First-principles data

Compound  Space group  Method  Remark  E_form [eV/atom]
tetragonal Ba₃N₂OZn  P4/mmm, No. 123  DFT (r2SCAN)  -  -1.25
orthorhombic ordered Ti₀.₂₅Zr₀.₇₅Co  Pmmm, No. 47  BEEF-vdW  doubtful: it includes the strain energy of another functional's geometry  -0.27
Cs3Cu2Cl3IBr  I-4m2  PET-MAD-S 1.6 (machine-learned potential)  -  -1.47
monoclinic ordered BeSiP₀.₅As₁.₅  C2, No. 5  SevenNet-l3i5 (machine-learned potential)  -  -0.26
cubic F₆ScW  Fm3̄m, No. 225  DFT-PBEsol  -  -2.78
hexagonal C₂InSnTi₄  P6̄m2, No. 187  WC  doubtful: it includes the strain energy of another functional's geometry  -0.80
tetragonal Al₂CuMnPt₂Ti₂  P4̄m2, No. 115  hybrid DFT (HSE06)  -  -0.70
orthorhombic Bi₂InS₄  Pbam, No. 55  MACE-MPA-0 (machine-learned potential)  doubtful: it relaxed to a cell whose proportions differ from the given one's by over 8%  -0.34
trigonal Au₃Ca₂In₂Pd  P3m1, No. 156  DFT-PBEsol  -  -0.64
trigonal Al₃As₃B₅N₅  P3m1, No. 156  OFR2  doubtful: it includes the strain energy of another functional's geometry  -0.13
cubic Cs₂F₆LiRh  Fm3̄m, No. 225  PET-MAD-S 1.6 (machine-learned potential)  -  -2.64
Pt6SiSb  P4/mmm  DFT (r2SCAN)  -  -0.20
GeBi2S4  I-4m2  SevenNet-l3i5 (machine-learned potential)  -  -0.22
monoclinic ordered Li₂Sn₀.₅Si₀.₅S₃  Cm, No. 8  GAM  doubtful: it includes the strain energy of another functional's geometry  -0.86
tetragonal AgGeInTe₄Zn  I4̄, No. 82  DFT-PBEsol  -  -0.13
cubic I₆K₂Ru  Fm3̄m, No. 225  DFT (r2SCAN)  -  -0.94
tetragonal Si₂SnTi₅  I4/mcm, No. 140  DFT (r2SCAN)  -  -0.64
rhombohedral ordered Hg₀.₅Mg₀.₅Se₀.₅Te₀.₅  R3m, No. 160  PET-OMat-S (machine-learned potential)  -  -0.56
monoclinic CaCu₄O₆Pb  P2₁/m, No. 11  r2SCAN+rVV10  -  -1.19
C12H4Br4Se2S4  P-1  rVV10  -  0.12
rhombohedral AgAl₄Ni₂  R3̄m, No. 166  DFT-PBEsol  -  -0.26
cubic BIn₂Pd₆  Fm3̄m, No. 225  DFT (LDA)  doubtful: it includes the strain energy of another functional's geometry  -0.53
trigonal N₂Na₂Ti  P3̄m1, No. 164  PET-MAD-S 1.6 (machine-learned potential)  -  -0.74
Mg2Cd2S3Se  R3m  hybrid DFT (HSE06)  doubtful: it includes the strain energy of another functional's geometry  -1.11
tetragonal AgGa₂MnTe₄  I4̄2m, No. 121  PET-OMat-S (machine-learned potential)  -  -0.22
cubic AlBeIrZr  F4̄3m, No. 216  DFT-PBEsol  -  -0.62
orthorhombic Cu₂LuMg  Amm2, No. 38  hybrid DFT (HSE06)  -  -0.16
Ca3Sb2P  P-62m  MACE-MPA-0 (machine-learned potential)  -  -0.96
rhombohedral ordered Mg₀.₅Zn₀.₅ZrPt₂  R3̄m, No. 166  PET-OMat-S (machine-learned potential)  -  -0.91
cubic LaPd₄Zn  F4̄3m, No. 216  SevenNet-0 (machine-learned potential)  -  -0.59
IrCuO4  I41md  rev-vdW-DF2  doubtful: it includes the strain energy of another functional's geometry  -0.77
CsIF6  R-3  DFT (r2SCAN)  -  -2.11